DFT results

Compound	Symmetry	Functional	Result
K2AgBi intermetallic	Cmcm, #63	r2SCAN with spin–orbit coupling	valence spin splitting 0.00 meV; valence spin splitting coefficient α 0.00 eV Å; conduction spin splitting 0.00 meV; conduction spin splitting coefficient α 0.00 eV Å
La10MgTi7O30	P3	r2SCAN	electrons per atom (filled shells, O 2p) 4.8; band centre from the valence band top (filled shells, O 2p) -2.16 eV
scandium uranium sulfide ScUS3	Cmcm, #63	r2SCAN	bulk over shear modulus 1.80; longitudinal sound speed 4.97 km/s; transverse sound speed 2.81 km/s; mean sound speed 3.13 km/s; Debye temperature 336 K; minimum lattice thermal conductivity 0.77 W/(m K)
europium thorium hydride Eu2ThH8	Immm, #71	r2SCAN	electron density of states mass 5.2 m_e; effective density of conduction states at 300 K 3e+20 per cm³; distance to the next conduction band of its spin 0.00 eV; hole mass 15 m_e; hole density of states mass 6.6 m_e; effective density of valence states at 300 K 4.3e+20 per cm³
NbMoPd4	Pmmm	r2SCAN	elastic constant (C44) 133 GPa; elastic constant (C55) 57.0 GPa; elastic constant (C66) 126 GPa
GeNb2Se4	P21/c, #14	r2SCAN+rVV10	energy above hull 20 meV/atom; cohesive energy 4.90 eV/atom; density 6.16 g/cm³
Sr2Ir intermetallic	Fm-3m, #225	r2SCAN	volume 31 Å³/atom
RhNiAsO6	P-31c, #163	r2SCAN+U	electrons per atom (filled shells, As 4p) 1.1; band centre from the Fermi level (filled shells, As 4p) -6.48 eV; electrons per atom (filled shells, O 2p) 4.9; band centre from the Fermi level (filled shells, O 2p) -3.86 eV
MnCs2Cl2F2	I4/mmm, #139	r2SCAN+U+rVV10 shifted to the HSE06 gap	onset of direct absorption at 1 per μm 6.18 eV; calculated onset above band gap 0.39 eV; onset of direct absorption at 10 per μm 6.81 eV; direct absorption at 589 nm 0.00 per μm; efficiency of an ideal solar cell 0.5 μm thick by direct absorption 0.0 %
CaY2Pt9 intermetallic	R-3m, #166	r2SCAN	states at the Fermi level per eV per atom of its element (Ca 3d) 0.26; states at the Fermi level per eV per atom of its element (Y 4d) 0.48; states at the Fermi level per eV per atom of its element (Pt 5d) 0.63
LaMgInGe2	P3m1	r2SCAN	nearest neighbours (Mg–Ge) 2.71 Å; nearest neighbours (In–Ge) 2.76 Å; nearest neighbours (La–Ge) 3.13 Å
thallium indium bromide TlIn2Br3	P21/m, #11	r2SCAN+rVV10	energy of formation -0.8 eV/atom
BeBa3ON2	P4/mmm, #123	HSE06	calculated band gap 1.5 eV
magnesium manganese molybdenum oxide Mg2MnMoO6	P1, #1	HSE06	sizes of the largest moments within atomic spheres (Mn) 3.38 μB; sizes of the largest moments within atomic spheres (Mo) 0.49 μB
SrCa4Cu2N4	P4/ncc	r2SCAN	field gradient Vzz (Sr) 16.8 ×10²¹ V/m²; field gradient's asymmetry (Sr) 0.00; quadrupole coupling size (Sr) 124 MHz; highest NQR line (Sr) 20.7 MHz; field gradient Vzz (Ca) -4.79 ×10²¹ V/m²; field gradient's asymmetry (Ca) 0.39
ScZrPd3	C2/m	r2SCAN	wavelength (dip in reflectance) 540 nm; reflectance (dip in reflectance) 39 %
Sc3HfRh4	R-3m	r2SCAN	width of hyperbolic range 0.00 eV; mean interband ε2 from 800 to 2500 nm 24
YCmSe3	Cmcm, #63	r2SCAN+rVV10	mean electron mass 0.61 m_e
rubidium plutonium fluoride RbPu2F8	C2/m, #12	r2SCAN+U	nearest neighbours (Pu–F) 2.30 Å; nearest neighbours (Rb–F) 2.86 Å
CuAl intermetallic	P-6m2, #187	r2SCAN	interband ε2 (3 eV) 16; interband ε2 (5 eV) 7.9
Fe3Rh2Ir4	C2/m	r2SCAN	largest spin moment within a sphere 3.18 μB
Mn2Rh9Ir	P4/mmm	r2SCAN	electrons per atom (filled shells, Mn 3d) 5.5; band centre from the Fermi level (filled shells, Mn 3d) -2.83 eV; electrons per atom (filled shells, Rh 4d) 8.2; band centre from the Fermi level (filled shells, Rh 4d) -2.96 eV; electrons per atom (filled shells, Ir 5d) 7.8; band centre from the Fermi level (filled shells, Ir 5d) -3.75 eV
Sr4LiB3N6	Im-3m, #229	r2SCAN	elastic constant (C11) 138 GPa; elastic constant (C12) 50.3 GPa; elastic constant (C44) 42.2 GPa
Fe5O7F3	Pmn21	r2SCAN+U	mean Bader charge (Fe) 2.00 e; mean Bader charge (O) -1.09 e; mean Bader charge (F) -0.78 e